Computed values

Ga2 In1 O6 Sc1 (space group R3, #146), +1.5% biaxial strain in the (0001) plane; DFT-PBEsol; CBM effective mass: 0.28 m_e
Nb1 O6 Pb2 Sb1 (space group Amm2, #38); DFT-PBEsol; CBM effective mass: 0.62 m_e
Hf2 Li6 O7 (space group C2/c, #15); DFT-PBE; CBM effective mass: 0.84 m_e
cubic RbCdF3 (space group Pm-3m); TPSS; CBM effective mass: 0.44 m_e
HfGe2Si3N8 (space group C2); DFT-PBEsol; CBM effective mass: 0.44 m_e
Cs1 Si1 (space group I4_1/acd, #142); DFT-PBEsol (remark: doubtful); CBM effective mass: 0.42 m_e
O8 Si3 Sn1 (space group C2, #5), on the lattice of GeSi3O8; DFT (LDA); CBM effective mass: 0.58 m_e
Hg1 S4 Zn3 (space group P3m1, #156), -1.5% biaxial strain in the (0001) plane; DFT (LDA); CBM effective mass: 0.10 m_e